Computed values

We ran r2SCAN+rVV10 on rhombohedral OsPt3Sb3As3Te2 in #146 and found that its ΔE_f is -0.3 eV atom⁻¹.
When orthorhombic GaAl2N3 in #36 is calculated with r2SCAN+rVV10, the ΔE_f is -1.4 eV atom⁻¹.